{"formula": "product complex (PC) for the silylation AlH(CH3)2(g) + Si2Cl6(g) → Al(SiCl3)(CH3)2(g) + SiHCl3(g)", "case": "S = 0", "xc": "PBE0-D3(BJ)//ωB97X-D3(BJ)", "remark": "not checked against measurements", "enthalpy at 298 K relative to the separated reactants [kJ/mol]": -57.0}
{"formula": "prereaction complex for gas-phase formation of W(SiH2Cl)Cl(CO)5 from W(CO)5 and SiH2Cl2 by oxidative addition (OA)", "case": "S = 0", "xc": "PW6B95-D3(BJ)//ωB97X-D3(BJ)", "remark": "not checked against measurements", "enthalpy at 298 K relative to the separated reactants [kJ/mol]": -92.5}
{"formula": "reactant complex of the gas-phase protolysis Ru(C2H5)Cp(CO)2 + HCOOH → Ru(C2H5)(HCOO)(CO)2 + CpH", "case": "S = 0", "xc": "r²SCAN-D4//ωB97X-D3(BJ)", "remark": "not checked against measurements", "enthalpy at 298 K relative to the separated reactants [kJ/mol]": -24.2}
{"formula": "product complex (PC) for the silylation Al(CH3)2Cl(g) + SiH4(g) → Al(SiH3)(CH3)2(g) + HCl(g)", "case": "S = 0", "xc": "r²SCAN-D4//ωB97X-D3(BJ)", "remark": "not checked against measurements", "enthalpy at 298 K relative to the separated reactants [kJ/mol]": 144.2}
{"formula": "intermediate minimum on the potential energy surface for the gas-phase ligand exchange HfF4 + BH3 → HfHF3 + BH2F", "case": "spin multiplicity 1, containing both the breaking and the forming bonds", "xc": "r²SCAN-D4//ωB97X-D3(BJ)", "remark": "not checked against measurements", "enthalpy at 298 K relative to the separated reactants [kJ/mol]": -75.0}
{"formula": "complex formed between Si(OCH3)3(CH2CH2CH3) and Si(O)(OSiH3)3 in the gas phase before they react to yield Si(OCH3)3(CH2CHCH3) and Si(OH)(OSiH3)3", "case": "doublet; second reactant: a molecular model of a non-bridging oxygen, which is an Si-O radical; surface modeled: silica", "xc": "r²SCAN-D4//ωB97X-D3(BJ)", "remark": "not checked against measurements", "enthalpy at 298 K relative to the separated reactants [kJ/mol]": -48.9}
{"formula": "the product complex of the gas-phase reaction Ru(C2H5)Cp(CO)2 + SiCl(OSiH3)3 → RuCpCl(CO)2 + Si(OSiH3)3(CH2CH3)", "case": "singlet; second reactant: a molecular model of a chloride; surface modeled: silica", "xc": "r²SCAN-D4//ωB97X-D3(BJ)", "remark": "not checked against measurements", "enthalpy at 298 K relative to the separated reactants [kJ/mol]": -20.6}
{"formula": "reactant complex of the gas-phase reaction Ru(cyclo[CHCHCHCHN])(EtCp) + Si(NH2)4 → Ru(EtCp)(NH2) + Si(NH2)3(cyclo[NCHCHCHCH])", "case": "singlet; second reactant: a molecular model of an amino group; surface modeled: silicon nitride", "xc": "PBE0-D3(BJ)//ωB97X-D3(BJ)", "remark": "not checked against measurements", "enthalpy at 298 K relative to the separated reactants [kJ/mol]": -28.5}
{"formula": "intermediate of the gas-phase ligand exchange NbCl5 + Al(N(CH3)2)3 → Nb(N(CH3)2)Cl4 + Al(N(CH3)2)2Cl", "case": "spin multiplicity 1, containing both the breaking and the forming bonds", "xc": "PW6B95-D3(BJ)//ωB97X-D3(BJ)", "remark": "not checked against measurements", "enthalpy at 298 K relative to the separated reactants [kJ/mol]": -146.9}
{"formula": "an intermediate of the gas-phase ligand exchange Cu(iPr-amd) + AlH(CH3)2 → CuH + Al(iPr-amd)(CH3)2", "case": "singlet, with both the old and the new bonds; iPr-amd: N,N'-diisopropylacetamidinate", "xc": "ωB97M-V//ωB97X-D3(BJ)", "remark": "not checked against measurements", "enthalpy at 298 K relative to the separated reactants [kJ/mol]": -261.7}
{"formula": "reactant complex of the gas-phase reaction HfCp2Cl2 + HOSiH2OSiH2OH → Hf(OSiH2OSiH2OH)CpCl2 + CpH", "case": "singlet; second reactant: a molecular model of a pair of neighbouring silanols; surface modeled: silica", "xc": "ωB97M-V//ωB97X-D3(BJ)", "remark": "not checked against measurements", "enthalpy at 298 K relative to the separated reactants [kJ/mol]": -46.6}
{"formula": "reactant-side complex (gas-phase ligand exchange, RuCl2(CO)3 + Si2H6 → RuHCl(CO)3 + SiH3SiH2Cl)", "case": "S = 0", "xc": "r²SCAN-D4//ωB97X-D3(BJ)", "remark": "not checked against measurements", "enthalpy at 298 K relative to the separated reactants [kJ/mol]": -57.8}
{"formula": "post-reaction complex of the ligand exchange Nb(CH3O)5 + AlH3 → NbH(CH3O)4 + AlH2(CH3O) in the gas phase", "case": "S = 0", "xc": "ωB97M-V//ωB97X-D3(BJ)", "remark": "not checked against measurements", "enthalpy at 298 K relative to the separated reactants [kJ/mol]": -199.4}
{"formula": "reactant complex of the gas-phase oxidative addition MoHCp(CO)2 + NH3 → MoH2(NH2)Cp(CO)2", "case": "S = 0", "xc": "ωB97M-V//ωB97X-D3(BJ)", "remark": "not checked against measurements", "enthalpy at 298 K relative to the separated reactants [kJ/mol]": -124.3}
{"formula": "the product complex of the gas-phase ligand exchange Ta(CH3)3Cl2 + Al(CH3)3 → Ta(CH3)4Cl + Al(CH3)2Cl", "case": "singlet", "xc": "PW6B95-D3(BJ)//ωB97X-D3(BJ)", "remark": "not checked against measurements", "enthalpy at 298 K relative to the separated reactants [kJ/mol]": -65.7}
{"formula": "product complex of the gas-phase ligand exchange Al(CH3CH(CH3)O)(CH3)2 + AlCl3 → Al(CH3CH(CH3)O)(CH3)Cl + Al(CH3)Cl2", "case": "S = 0", "xc": "PW6B95-D3(BJ)//ωB97X-D3(BJ)", "remark": "not checked against measurements", "enthalpy at 298 K relative to the separated reactants [kJ/mol]": -242.2}